Simulation summary

compound & case & method & remark & result \\
\hline
gaseous PMe(OSiMe3) & name: methyl(trimethylsiloxo)phosphorus & ωB97M-V//ωB97X-D3(BJ) & not checked against measurements & adiabatic electron affinity (AEA) 0.63 eV \\
gaseous CuCp(C2H4) & name: (cyclopentadienyl)(ethylene)copper & B2GP-PLYP-D3(BJ)//ωB97X-D3(BJ) & not checked against measurements; the ion is at best metastable; a dipole-bound anion wouldn't show in this basis & adiabatic electron affinity including structural rearrangement of the anion -0.32 eV \\
gaseous nBu & name: butyl radical & B2GP-PLYP-D3(BJ)//ωB97X-D3(BJ) & the ion is at best metastable & adiabatic electron affinity (AEA) -0.11 eV \\
gaseous tBuCl & name: tert-butyl chloride & r2SCAN-D4//ωB97X-D3(BJ) & not checked against measurements & AEA (anion consists of loosely bound fragments) 0.51 eV; anion vertical detachment energy (anion consists of loosely bound fragments) 2.94 eV \\